compound, space group, theory, remark, B_0 [GPa], observed
Al3AsP2, "Cmc21, no. 36", r2SCAN+D3(BJ)-ATM, -, 88, -
L12 Cu3Pd, -, DFT (PBE), -, 149, -
PbSbAsO6, "P312, no. 149", SevenNet-l3i5 (machine-learned potential), -, 99, -
Co5Ni, P2/m, MEAM (force field), -, 206, -
GaInO3, R-3, DFT (PBEsol), -, 189, -
VScGe2Si2, "Amm2, no. 38", MACE-MPA-0 (machine-learned potential), -, 101, -
Ga9Rb2Cs, "I-4m2, no. 119", PET-OMat-S (machine-learned potential), -, 29, -
Al12Nb3Ta, "Pmmm, no. 47", SevenNet-l3i5 (machine-learned potential), -, 133, -
Zn3CdS2Se2, "P3m1, no. 156", DFT (PBE), -, 58, -
In4NP2As, "R3m, no. 160", PET-OMat-S+D3(BJ) (machine-learned potential), -, 67, -
GeSnO4, Pmmm, SevenNet-0 (machine-learned potential), -, 190, -
BiInAg2Li4, "R3m, no. 160", MACE-MPA-0 (machine-learned potential), -, 35, -
CdZnBe2O4, "Pm, no. 6", DFT (PBEsol), -, 151, -
ZnCdMg2O4, "P3m1, no. 156", DFT (PBE), -, 106, -
V3IrO8, P2/m, PET-OMat-S (machine-learned potential), doubtful: it relaxed to a cell whose proportions differ from the given one's by over 8%, 222, -
Zn4SSeTe2, "Pmm2, no. 25", DFT (PBE), -, 51, -
Nb3Ti2HfC3N3, "Cm, no. 8", MACE-MPA-0 (machine-learned potential), -, 267, -
Sc2AlRu, P4/mmm, DFT (PBE), -, 110, -
FeMnCaAs2, "I-4m2, no. 119", SevenNet-l3i5 (machine-learned potential), doubtful: it relaxed to a cell whose proportions differ from the given one's by over 8%, 75, -
Bi2GaScO6, "R3, no. 146", DFT (PBE), -, 98, -
Si2P2S, "Cmc21, no. 36", SevenNet-0 (machine-learned potential), -, 35, -
GaAs, -, MACE-MPA-0 (machine-learned potential), -, 65, bulk modulus 76.9 GPa
PbAs2O6, "P-31m, no. 162", DFT (PBEsol), -, 121, -
AuAgMg2, "Fm-3m, no. 225", PET-MAD-S 1.6 (machine-learned potential), -, 78, -
ZnMg3SiGeO8, "P3m1, no. 156", MACE-MPA-0+D3(BJ) (machine-learned potential), -, 114, -
Cu2SrN2, "P2/m, no. 10", r2SCAN meta-GGA, -, 84, -
AlGa2PAs2, "Imm2, no. 44", DFT (PBEsol), -, 76, -
HfSn2S2Se4, Cm, SevenNet-l3i5+D3(BJ) (machine-learned potential), -, 32, -
CoIn2Na3O6, "C2/m, no. 12", PET-OMat-S (machine-learned potential), -, 90, -
Al3ScO6, "R3, no. 146", MACE-MPA-0 (machine-learned potential), -, 204, -
Al4RhRu3, "Im-3m, no. 229", PET-MAD-S 1.6 (machine-learned potential), -, 200, -
InScN2, "R-3m, no. 166", PET-OMat-S (machine-learned potential), -, 176, -